RPBE on r²SCAN geometries predicts that Zn migration by the interstitial mechanism in Ti (space group P63/mmc) (remark: the same calculation in r2SCAN missed its lab check) has a highest saddle-point energy relative to the substitutional solute of 2.76 eV.

HSE06 on r²SCAN geometries predicts that a Ga atom (neighbours O at 1.77, 1.81, 1.86 and 1.90 Å; nearest metal Ga at 2.82 Å; 5.41 Å from the defect) at an O vacancy holding one H (charge 0; as H on metal; the missing O was bonded to 3 Ga; nearest metals Ga at 1.5 Å, Ga at 2.0 Å, Ga at 3.0 Å, Ga at 3.2 Å and Ga at 3.3 Å) in amorphous Ga2O3 (remark: a learned potential made the glass; this form is never the stable one in HSE06) has a s-channel spin population in the atom's projector augmented-wave sphere of 0.003 electrons, a p-projected spin density integrated over the atomic PAW sphere of 0.002 electrons and a local d spin magnetization in the PAW sphere of 0.000 electrons.

ωB97M(2) with measured sublimation enthalpies predicts that the reaction of W(C₆H₆)₂ vapor with 6 equiv of H₂ gas yielding solid tungsten and 6 equiv of C₂H₄ gas (remark: the same calculation in ωB97M-V missed its lab check) has an enthalpy change of the reaction at 298 K of -0.12 eV.

HISS gives the silicon–vacancy complex (SiHf–VO) in baddeleyite-type HfO₂ (on O bonded to 3 Hf at 2.08 Å on average, magnetization 1 μB per cell at charge +1 and 0 μB per cell at charge 0, not the lowest-energy form at charge 0) (remark: one charge is never the lowest (negative U); such barriers missed their lab check, and real ones can be far lower) a classical thermal barrier for electron capture from the 1D configuration-coordinate model, starting charge state +1 of 0.01 eV and a ΔEb for e⁻ capture (Marcus), initial charge state +1 of 0.00 eV.

LAK on r²SCAN geometries gives a Zn atom (neighbours O at 1.93, 1.96, 1.99 and 2.04 Å; nearest metal Ga at 2.97 Å; 2.04 Å from the defect) at an O vacancy (charge +2; the missing O was bonded to 1 In and 2 Zn; nearest metals Zn at 2.0 Å, In at 2.2 Å, Zn at 2.4 Å, Ga at 2.7 Å and Ga at 2.7 Å) in InGaZnO₄ in the amorphous state (remark: such values missed their lab check; a learned potential made the glass) a C_Q(⁶⁷Zn) of 23.7 MHz and a quadrupole asymmetry parameter η of 0.42.

ωB97M-V/SMD//B3LYP-D4 predicts that H₂O₂-mediated Y–O bond scission in the Y₂O₃ model cluster YCl₂(H₂O)-OY(OH)₂(H₂O) in water without cleavage of the etchant's O–O bond (1 M etchant, 3 more waters treated explicitly, bond from the metal to the incoming group forms first) (remark: this method missed its lab check; includes the metal's uptake of water; the metal may hold too few waters; forms with a further bridge, which can be much lower, were left out) has a Gibbs free energy of the first transition state (Y-O bond formation) relative to the separated reactants at 25 °C of -85.2 kJ mol⁻¹, a Gibbs energy of the 2nd intermediate with respect to the infinitely separated reactants at 25 °C (bond retained, new group other than water coordinated to the metal) of -126.0 kJ mol⁻¹, a TS3 free energy vs. free reactants (H transfer with Y-O bond rupture, 25 °C) of -76.3 kJ mol⁻¹ and a product-complex free energy at 25 °C, referenced to the free reactants of -88.7 kJ mol⁻¹.

DFT-r2SCAN gives a Ga atom (bonded to 4 O; 3.84 Å from the defect) at an O vacancy holding one H (charge -1; as H on metal; the missing O was bonded to 1 In and 2 Ga; nearest metals In at 1.8 Å, Ga at 1.8 Å, Ga at 2.4 Å, Zn at 2.8 Å and In at 2.9 Å) in amorphous phase of In-Ga-Zn-O with 2:3:1 cation stoichiometry (remark: such values missed their lab check; a learned potential made the glass; metals trap two of the electrons, and in HSE06 such forms are almost never as stable as charge +1) a ⁷¹Ga quadrupole coupling constant (C_Q) of 9.3 MHz and a quadrupole asymmetry parameter η of 0.69.

binary-encounter-Bethe (BEB) theory on Hartree-Fock orbitals with an ωB97M-V threshold gives gaseous Cu(nacnac)(C2H4) (name: (N,N'-dimethyl-2,4-pentanediiminato)(ethylene)copper) (remark: not checked against measurements) a total ionisation cross section σ_ion for 50 eV electrons of 25.3 Å², a total ionisation cross section σ_ion for 70 eV electrons of 27.6 Å², a total ionisation cross section σ_ion for 100 eV electrons of 27.7 Å², a total ionisation cross section σ_ion for 200 eV electrons of 23.2 Å², a total ionisation cross section σ_ion for 500 eV electrons of 14.3 Å² and a total ionisation cross section σ_ion for 1000 eV electrons of 8.92 Å².